Simulation summary

Task: estimate the SG4 result for a N_S center (site 1 of 2) in In₃Se₂S₂ in R3m (1/8 substitution).
Answer: density of states within about 0.4 eV of the Fermi level 0.237 states/eV per atom